DFT results

Within MACE-MPA-0+D3(BJ) (machine-learned potential), LiO in P-6m2 is found to have an elastic constant C44 of 12.16 GPa and a Poisson's ratio (Hill average) of 0.279.

Zr₃Pd₂In in P4/mmm was studied in MACE-MPA-0 (machine-learned potential), where its elastic constant C44 equals 46.45 GPa, its Poisson's ratio (Hill average) equals 0.374, its longitudinal speed of sound in a polycrystal equals 4.249 km/s, its transverse speed of sound in a polycrystal equals 1.903 km/s and its elastic Debye temperature equals 236.6 K.

CaLa₄Zn₅ in P4/mmm was studied in MACE-MPA-0 (machine-learned potential), where its elastic constant C44 equals 27.14 GPa, its Poisson's ratio (Hill average) equals 0.265, its longitudinal speed of sound in a polycrystal equals 3.421 km/s, its transverse speed of sound in a polycrystal equals 1.934 km/s and its elastic Debye temperature equals 215.1 K.

Sr₄Zn in I4/m was studied in PET-MAD-S 1.6 (machine-learned potential), where its elastic constant C44 equals 9.40 GPa, its Poisson's ratio (Hill average) equals 0.312, its longitudinal speed of sound in a polycrystal equals 2.498 km/s, its transverse speed of sound in a polycrystal equals 1.306 km/s and its elastic Debye temperature equals 122.3 K.